First-principles data

| Formula | System | Functional | Remark | Segregation energy to the free surface, referenced to a substitutional solute in bulk Rh, most favourable site on either fracture surface (negative favours segregation) [eV] |
|---|---|---|---|---|
| nickel at the Σ9 (221)[1-10] symmetric tilt grain boundary in fcc rhodium | Γ = 1/0.87 atoms/nm² | r2SCAN meta-GGA | not checked against measurements; the host has moments that may be an artifact | -0.33 |